Within r2SCAN on HSE06 geometries, a N antisite on the Ga site in gallium mononitride (GaN) (charge +3, spin 1/2, about Cs symmetry, nucleus: Ga with 4 N at 1.92 to 1.95 Å, 1.92 Å from the atom with the most spin, mean of 2 alike) (remark: the isotropic part lacks core polarization; in a test radical the isotropic part was over 25% off the all-electron value) is found to have an isotropic ⁶⁹Ga hyperfine coupling a of -115 MHz and an axial ⁶⁹Ga hyperfine coupling b (A∥ = a + 2b) of -0.84 MHz.